Crystal	Symmetry	System	Functional	Remark	Electron effective mass [m0]
Hg2Pb2Te5Zn	No. 119	-	GGA-PBEsol	-	0.40
C11H12FIN4O3	P1	-	rVV10	doubtful: the cell isn't fully relaxed	1.94
AsBaRb	No. 189	-	HSE06	-	0.19
orthorhombic BaSi2	-	-1.5% equibiaxial strain in (010)	r²SCAN	doubtful	0.39